Simulation summary

Crystal  Symmetry  Method  Remark  Formation energy from the elements [eV/atom]  experiment
monoclinic HfPt₂Se₆  C2/m  optB86b-vdW  doubtful: it includes the strain energy of another functional's geometry  -0.65  -
monoclinic Si₈CGe₇  C2  r2SCAN  -  0.08  -
cubic perovskite CsPbBr₃  -  PBE+D3(BJ)  doubtful: it includes the strain energy of another functional's geometry  -1.49  -
hexagonal SnO₂  P6₄22  MACE-MPA-0+D3(BJ) (machine-learned potential)  -  -1.44  SnO2 (tetragonal, P42/mnm): formation enthalpy -580.7 kJ/mol (298 K)
BiLiOS  P4/nmm  vdW-DF-cx  -  -1.26  -
trigonal GaIn₂B₃Sb₆  P3m1  PBEsol+D3(BJ)  doubtful: it includes the strain energy of another functional's geometry  0.43  -
orthorhombic ZrTeO₄  Cmmm  PBE  -  -2.09  -
monoclinic Zn₂GaSc₃O₈  Cm  SevenNet-l3i5 (machine-learned potential)  -  -2.59  -
trigonal ScInGa₂O₆  P3̄m1  r2SCAN  -  -2.47  -
monoclinic InGa₅N₆  Cm  RPBE  doubtful: it includes the strain energy of another functional's geometry  -0.21  -
orthorhombic Rb₂YTe₂F  Cmmm  MS2  doubtful: it includes the strain energy of another functional's geometry  -1.64  -
orthorhombic Sn₂SSe  Amm2  LDA  doubtful: it includes the strain energy of another functional's geometry  -0.50  -